Calculated properties

crystal  space group  case  theory  remark  result
alpha-quartz silica  -  Be on the Si site (Be_Si), charge -1, spin 1/2, about C1 symmetry, nucleus: O with 1 Si at 1.61 Å and 1 Be at 1.65 Å, with the most spin  DD-PBE0 on HSE06 geometries  -  isotropic ¹⁷O hyperfine coupling a -56.3 MHz; axial ¹⁷O hyperfine coupling b (A∥ = a + 2b) -84.2 MHz; net spin on the atom (in its Voronoi cell) 0.521 electrons
monoclinic hafnium oxide  P2₁/c, #14  F–C defect pair (Fᵢ–C_O), charge 0, spin 1/2, on the O site with 3 Hf at a mean 2.08 Å, about C1 symmetry, nucleus: O with 3 Hf at 2.02 to 2.11 Å, 2.69 Å from the atom with the most spin  DD-PBE0 on HSE06 geometries  a lower, rearranged state exists  isotropic ¹⁷O hyperfine coupling a -8.68 MHz; axial ¹⁷O hyperfine coupling b (A∥ = a + 2b) -2.81 MHz; quadrupole coupling eQVzz/h of ¹⁷O 1.32 MHz; net spin on the atom (in its Voronoi cell) 0.017 electrons